LiCu4PAs2 (P4/mmm, no. 123), under an applied pressure of 8 GPa by PET-OMAD-S (machine-learned potential) => volume per atom 16 Å3/atom
TaW (Cmme, no. 67) by DFT (PBEsol) => lowest zone-center optical phonon frequency (negative if imaginary) 93.04 cm-1
Ba3ZrTi2O9 (Pmm2, no. 25), under an applied pressure of 6 GPa by r2SCAN meta-GGA (remark: doubtful) => direction-averaged hole mass m_h (harmonic mean) 1.300 m_0
ordered Si0.5Ge0.5 (Cm, no. 8), fixed SiSn cell by DFT (PBEsol) => nearest-neighbor distance averaged over all atoms 2.574 Å, mean Ge-site bond distance (CN = 4) 2.608 Å
L10 MnGa (P4/mmm, no. 123), under an applied pressure of 3 GPa by r2SCAN meta-GGA => electronic density of states near the Fermi level (within about 0.2 eV) 0.429 states/eV per atom, average electron speed at the Fermi level 5.921 10⁵ m/s, near-E_F spin polarization -29.16 %, largest local spin magnetic moment μ_spin 2.953 Bohr magnetons
SnSi11 (C222), -1.5% biaxial strain in the (001) plane by PET-MAD-S 1.6 (machine-learned potential) => elastic strain energy 3.762 meV atom⁻¹, ⟨σ_∥⟩ (tension positive) -2.506 GPa
MnFeGe4 (I422, no. 97), (100) biaxial strain, ε = -1% by SevenNet-l3i5 (machine-learned potential) => volume per atom 14 Å3/atom
Mo4S4SeTe3 (P3m1, no. 156), (0001) biaxial strain, ε = +1% by rev-vdW-DF2 => volume per atom 21 Å3/atom
Ni5Li4Ga (P4/m, no. 83) by DFT (PBE) => ΔH_f 0.0 eV per atom
AuPdSn2 (P-3m1, no. 164) by DFT (PBE) => calculated density 10.18 g/cm^3, nearest-neighbor distance averaged over all atoms 2.801 Å, length of lattice vector a 4.222 Å, lattice parameter c 5.716 Å, mean Pd-site bond distance (CN = 8) 2.801 Å
Fe2Rh3In (P-3m1, no. 164), (11-20) plane strained biaxially by +1%, remaining dimensions unchanged by DFT (PBEsol) (remark: doubtful) => elastic strain energy 3.605 meV atom⁻¹
MgI2 (P63/mmc, no. 194) by GW (G0W0@PBE) => computed bandgap 3.0 eV